Calculated properties

With HSE06-D3(BJ)//r2SCAN+rVV10 with a ωB97M-V cluster correction, we obtain for the etch step (*Si)GeBr3 + Br(g) → *Si• + GeBr4(g) (Br• breaking the last Ge-Si back bond, from the Ge side) on mono-H-terminated Si(111), one H per top-layer Si (surface unit cell of 1.15 nm²) (remark: r2SCAN+rVV10 missed its lab check on barriers; a barrierless path may exist; its electronic state is in doubt; semilocal DFT tends to lower or remove radicals' barriers; without the halogen atom's spin-orbit coupling) a transition state energy with respect to the separated reactants of 0.55 eV.
With r2SCAN, we obtain for the W adatom on the Si-terminated (112) surface of C11b WSi2 (outermost atoms shifted to the lowest-energy configuration found without enlarging the as-cut cell) (remark: not checked against measurements; its lowest form is W on Si's site plus Si adatom; may depend on the cell's size; uses lower magnetic states in which it wasn't relaxed; this form of the face wouldn't be stable in equilibrium; may not be converged with the cell's size) an effective formation energy E_f,eff at T = 300 °C, referenced to the stoichiometric bulk of 2.59 eV.
With RPBE//r2SCAN+rVV10, we obtain for the reaction H(surface) + 1/2 Cl2(g) → Cl(surface) + 1/2 H2(g) on Ge(100)-(2×1), with one H on each dimer atom, after replacing 1.6 H per nm² by Cl (1.28 nm² cell) (remark: r2SCAN+rVV10 missed its lab check on metals) an integral reaction energy at this coverage, averaged from zero coverage of -1.48 eV.
With r2SCAN, we obtain for diffusion of the interstitial B along the Σ5 (310)[001] symmetric tilt grain boundary in CsCl-type RuAl (remark: not checked against measurements) a migration energy along [001] of 0.34 eV, a migration energy along [1-30] of 2.52 eV, a migration barrier along the easiest direction, referenced to bulk of -1.04 eV and a migration barrier in the easiest direction minus the bulk's, plus the segregation energy of -2.38 eV.
With B3LYP-D4/C-PCM, we obtain for the second transition state in the aqueous cleavage of the Si-O bond of Si(OSiH3)(OH)2-OSiH3 (a cluster model of SiO2) by H3PO4 (2 further explicit waters, etchant at 1 mol/L, associative path; at this point: H transfer) a Si–O distance to the leaving group of 1.826 Å and a magnitude of the imaginary frequency ν‡ of 537 cm⁻¹.
Calculations on the elementary step CHCHCCHCHCHCC* + * → CHCCHCHCHCC* + CH* on Rh(100) with non-spin-polarized r2SCAN+rVV10//rev-vdW-DF2 (remark: the same calculation in rev-vdW-DF2 missed its lab check; these minima needn't be the lowest) yield a forward energy barrier measured from the nearest reactant-side minimum along the reaction path of 0.891 eV and an intrinsic reverse barrier from the local minimum adjoining the transition state on the product side of 1.187 eV.
Calculations on the recoil ejection of F from the surface of aminated monoclinic HfO2(001), with 3.8 bridging NH2 and 3.8 bridging OH per nm², then modified (added HF: 0.9 per nm²) (kick along the outward normal to the F atom, which has 2 F-Hf bonds to the surface and lies 1.60 Å below the highest atom, 1.06 nm² cell at 0 K, one trajectory after a recoil of 10.18 eV) with r2SCAN molecular dynamics (remark: the fragment may still share charge with the slab where its flight was stopped) yield a m(F) within the atomic spheres at t = 42.93 fs of 0.00 μ_B, a m(F) within the atomic spheres at t = 49.37 fs of 0.00 μ_B, a m(F) within the atomic spheres at t = 57.42 fs of 0.00 μ_B, a m(F) within the atomic spheres at t = 65.81 fs of 0.00 μ_B and a m(F) within the atomic spheres at t = 74.47 fs of 0.18 μ_B.
Calculations on a Mg–S defect pair (Mg_Al–S_N) in wurtzite AlN (charge +1, spin 1/2, about Cs symmetry, nucleus: Al with 4 N at 1.87 to 1.90 Å, 4.63 Å from the atom with the most spin, mean of 2 alike) with PBEsol on HSE06 geometries yield a ²⁷Al quadrupolar coupling constant of -2.19 MHz and a spin density integrated over the atom's Voronoi cell of 0.003 electrons.
Calculations on Ge on Si's site next to Zr on Si's site in α-quartz SiO2 [P3221] (charge -1, spin 1/2, about C1 symmetry, nucleus: Si with 4 O at 1.59 to 1.64 Å, 3.08 Å from the atom with the most spin) with PBEsol on HSE06 geometries (remark: a lower, rearranged state exists) yield a spin density integrated over the atom's Voronoi cell of 0.010 electrons.
With HSE06, we obtain for gallium substituting for aluminum near the interface of amorphous Al2O3 on amorphous InGaZn4O7 (1.0 Å into the amorphous Al2O3 from interface 2, at a site bonded to 5 O, Fermi level at the VBM of amorphous InGaZn4O7, against α-Ga and fcc Al) (remark: one site in one model; a hybrid's energy for a metal is a doubtful reference; not checked against measurements) a formation energy (q = 0) of 2.93 eV.
Calculations on a Be–C defect pair (Be_Ga–C_O) in monoclinic Ga2O3 (charge +1, at a 4-fold site of Ga, 4-fold site of Ga and a 3-fold site of O, C1 symmetry) with HSE06 at r2SCAN's lattice yield a carbon–oxygen bond distance in the defect center of 1.265 Å and a ⟨d(Be–O)⟩ over 2 O neighbors of the defect Be of 1.530 Å.
Calculations on an N vacancy decorated with 2 H atoms in the interfacial region of Al2O3 on GaN(0001) (0.9 Å deep in GaN, interface 2, N-face (000-1) GaN/Al2O3) with r2SCAN (remark: one site in one model; the same calculation in HSE06 missed its lab check) yield a thermodynamic charge transition level ε(+3/+1) referenced to the GaN valence band maximum of 1.66 eV.
Calculations on an In atom (bonded to 6 O; 2.44 Å from the defect) at interstitial H (charge -1; as a hydroxyl; nearest metals In at 2.4 Å, In at 2.6 Å, In at 2.8 Å, In at 2.8 Å and In at 3.5 Å) in indium gallium oxide (amorphous, 3 In per 1 Ga) with r2SCAN (remark: such values missed their lab check, which had only other elements; a learned potential made the glass; it may ionize in a larger cell; metals trap two of the electrons, and in HSE06 such forms are almost never as stable as charge +1; includes a lasting rearrangement of the glass) yield a ¹¹⁵In quadrupole coupling C_Q (eQV_zz/h) of -138 MHz and an asymmetry ηQ of the quadrupole coupling tensor of 0.88.
Calculations on a Mg–N defect pair (Mg_Al–N_O) in rhombohedral AlLaO3 [R-3c] (charge +4, C1 symmetry, local vibrational mode: the 2nd highest of 4 found about its light atoms, mainly a stretch of O-N) with HSE06 at r2SCAN's lattice (remark: its lab check passed, but had no case like this) yield a harmonic vibrational frequency of 1340 cm⁻¹.
Calculations on an O atom (neighbours Ga at 1.87 Å (which has 4 O), Zn at 1.95 Å (4 O), In at 2.11 Å (3 O); 3.5 Å from the defect) at an O vacancy holding one H (charge 0; as H on metal; the missing O was bonded to 1 In, 1 Ga and 2 Zn; nearest metals In at 1.6 Å, Zn at 2.3 Å, Zn at 2.4 Å, Ga at 2.4 Å and Ga at 3.5 Å) in amorphous In-Ga-Zn oxide (In:Ga:Zn = 1:1:2) with LAK on r2SCAN geometries (remark: not checked against measurements; a learned potential made the glass; this form is never the stable one in HSE06) yield an isotropic hyperfine interaction constant of the ¹⁷O nucleus of -68.1 MHz, a ¹⁷O hyperfine principal value (smallest in magnitude) of -55.0 MHz, a ¹⁷O hyperfine tensor eigenvalue of second-largest magnitude of -55.7 MHz and a ¹⁷O hyperfine principal value (largest in magnitude) of -93.5 MHz.
Calculations on a Ga atom (with a share of the trapped electrons; neighbours O at 1.96, 1.97, 2.00 and 2.05 Å; nearest metal Ga at 2.50 Å; 1.79 Å from the defect) at an O vacancy (charge 0; the missing O was bonded to 3 Ga; nearest metals Ga at 1.4 Å, Ga at 1.8 Å, Ga at 2.2 Å, Ga at 3.4 Å and Ga at 3.4 Å) in indium gallium oxide (amorphous, 1 In per 5 Ga) with r2SCAN (remark: a learned potential made the glass) yield an excess s-electron population in the atomic sphere over that of the same atom in the absence of the defect of 0.09.
Calculations on gaseous ZnH(NEt2) (name: (diethylamido)hydridozinc) with binary-encounter-Bethe (BEB) theory on G0W0 levels//ωB97X-D3(BJ) (remark: not checked against measurements) yield a total electron ionization cross section at 50 eV of 16.2 Å², a total electron ionization cross section at 70 eV of 17.3 Å², a total electron ionization cross section at 100 eV of 17.1 Å², a total electron ionization cross section at 200 eV of 14.1 Å², a total electron ionization cross section at 500 eV of 8.70 Å² and a total electron ionization cross section at 1000 eV of 5.43 Å².
Calculations on a polar Pca2_1 Hf0.5Zr0.5O2(001) slab between the B faces of two ZrB2(0001) electrodes shorted together (tFE = 8 cation layers, ordered alloy, ZrB2 (AlB2 type) strained to match the FE, single domain, abrupt electrode/FE interfaces, P = 0 for cubic fluorite) with RPBE on r2SCAN+rVV10 geometries (remark: not checked against measurements) yield an electric field across the film thickness (negative when opposing the polarisation) of 4.4 MV/cm.
With ωB97M-V/SMD//B3LYP-D4, we obtain for aqueous-phase scission of the Si-N linkage of the cluster Si(NH2)F2-N(SiH3)2 (model for Si3N4) by HO2⁻, keeping the anion's O-O bond unbroken (3 additional explicit water molecules, 1 M etchant, associative mechanism) (remark: this method missed its lab check; no saddle was found, so a constrained structure stands in for it) a Gibbs free energy change at 25 °C from the separated reactants to transition state 1 (Si-O bond-forming step) of 25.9 kJ/mol.
With DD-r2SCAN, we obtain for Al on Ga's site next to a vacancy of Ga in InGaZnO4 [P2/m] (with its cations ordered, net spin 1 μB at charge 0 and 0 μB at charge -1) (remark: one charge is never the lowest (negative U); such values missed their lab check) a Franck–Condon relaxation energy in charge state 0 after a vertical transition from charge state -1 of 1.53 eV, a Huang–Rhys factor for lattice relaxation after the charge-state change -1 → 0, evaluated in charge state 0 of 53, an energy of the effective phonon mode at charge 0, 1D configuration coordinate for the 0/-1 transition of 26 meV, a Franck–Condon relaxation energy in charge state -1 after a vertical transition from charge state 0 of 1.64 eV, a Huang–Rhys factor for lattice relaxation after the charge-state change 0 → -1, evaluated in charge state -1 of 58 and an energy of the effective phonon mode at charge -1, 1D configuration coordinate for the 0/-1 transition of 26 meV.
Calculations on a single Au adatom on Mo(110) under 1.5% of biaxial tension with transition-state theory on r2SCAN+rVV10 (remark: not checked against measurements) yield a site-to-site jump frequency per path along the easiest direction at 25 °C of 9e+07 s⁻¹, a site-to-site jump frequency per path along the easiest direction at 100 °C of 5.6e+08 s⁻¹, a site-to-site jump frequency per path along the easiest direction at 250 °C of 4.5e+09 s⁻¹ and a site-to-site jump frequency per path along the easiest direction at 400 °C of 1.4e+10 s⁻¹.
Calculations on Hf0.5Zr0.5O2 in the polar orthorhombic Pca2_1 structure with Gd replacing 6.25% and Si replacing 3.12% of the cations, charge-balanced by vacancies on 1.56% of the O sites (zero pressure, one Zr15Hf14Gd2SiO63 SQS) with HSE06 (remark: not checked against measurements) yield an average high-frequency dielectric constant ε∞ of 4.45.
With HSE06, we obtain for a C vacancy with added H near the interface of nitrided SiO2 on the polar faces of 4H-SiC (interface 1 of nitrided SiO2 on Si-face 4H-SiC (0001), 3.8 Å into the 4H-SiC) (remark: one site in one model) a net spin magnetic moment in charge state 0 of 1 μ_B, a nearest-neighbor distance of the H atom, to Si, charge state 0 of 1.473 Å, an IAO-based partial atomic charge on H at total charge 0 of -0.14 e and a largest Hirshfeld atomic magnetic moment, on Si, in charge state 0 of 0.33 μ_B.
Calculations on a rearranged form of amorphous Si3N4 with F and NH, after adsorbing 3.4 HF per nm² (surface unit cell of 1.16 nm²) with r2SCAN+rVV10 (remark: a rebuilt layer, which a real surface needn't reach; one patch of a glass that a learned potential made) yield a highest occupied energy level in the top half of the slab with respect to vacuum of -6.42 eV and a lowest unoccupied state in the upper half of the slab, referenced to the vacuum level of -1.44 eV.
Calculations on one impact of a neutral 75 eV Ar atom on MoS2 (monolayer) (along the surface normal, aimed 0.1 Å off the outermost atom (S), line of flight 0.10 Å from S at the top and 1.73 Å from Mo 1.6 Å down from the top, substrate at 0 K, at maximum projectile force) with RPBE on r2SCAN geometries (remark: not checked against measurements; one trajectory, not a mean) yield a potential energy V (zero for the slab at rest with the projectile far away) of 34.96 eV.
Calculations on Nb dissolved in hafnium nitride HfN [Fm-3m] (chemical potentials bounded by the elemental phases or spontaneous vacancy formation, competing compounds not considered) with RPBE on r2SCAN geometries (remark: not checked against measurements) yield an activation energy for interstitial diffusion at equilibrium under Hf-rich conditions, referenced to the most stable site of 11.32 eV and an activation energy for interstitial diffusion at equilibrium under N-rich conditions, referenced to the most stable site of 12.08 eV.
With PBEsol, we obtain for a lone Pd adatom at a square-microfaceted A step on Zn(0001) (remark: the same calculation in r2SCAN+rVV10 missed its lab check on metal adatoms; the adatom is metastable, as it's lower once it enters or rearranges the surface) an Ead at the lower side of the step edge (isolated-atom reference, negative = stable) of -4.591 eV.
With harmonic transition-state theory on r2SCAN+rVV10//rev-vdW-DF2, we obtain for the PtF6* → PtF5* + F* step on PtSi(011) with Si termination, axes b < a < c, and 2.5 H per nm² preadsorbed (1.58 nm² surface supercell) (remark: the same calculation in rev-vdW-DF2 missed its lab check on clean surfaces' barriers; any barrier to entering the layer is left out; may be too fast, as any rise to the separated fragments isn't counted; further bonds break past the saddle) a log10 of the unblocked reaction probability per gas-surface encounter at 300 °C (no blocking by the layer) of 0.0.
With a collision-limit estimate on r2SCAN-D4//PBE0-D3(BJ), we obtain for the gas-phase reaction Ta(NMe2)5 → Ta(NMe2)4 + NMe2 (remark: not checked against measurements) a log₁₀ of the upper-bound high-pressure-limit rate coefficient in s⁻¹ at 400 °C of -0.4.
With r2SCAN+rVV10, we obtain for the reaction Si-CH3 + HBr → Si-Br + CH4 of one molecule with one Si-CH3 bond in amorphous hydrogenated silicon carbide (a-SiC:H) containing 42 at.% hydrogen (Si40C44H60 model) (at a representative 1.89 Å Si–C bond, with the attacked Si coordinated by 4 C, and the leaving C by 3 H and 1 Si at 111°, 111° and 112° to that bond) (remark: not checked against measurements; the glass is a bond-switching model) an E(pre-reaction complex) − E(empty glass) − E(free molecule) of 0.80 eV.
Calculations on the product complex of the gas-phase protolysis InCp + HCl → InCl + CpH (S = 0) with ωB97X-D3(BJ) yield a S − ΣS(free reactants) at 298 K, 1 bar of -109.5 J/(mol K) and a sum of Hirshfeld atomic charges Σq over the fragment from reactant 1 of 0.33 e.
With DD-r2SCAN, we obtain for a Cu substitutional on Si in zinc-blende Si0.5Ge0.5 [F-43m] (ordered-alloy cell, N↑ − N↓ equivalent to 1 μB with defect charge 0 and 0 μB with defect charge -1) (remark: the spin is unsure) a charge-state transition level (0/1−) referenced to the VBM of 0.30 eV and a charge-state transition level (0/1−) under the CBM of 0.80 eV.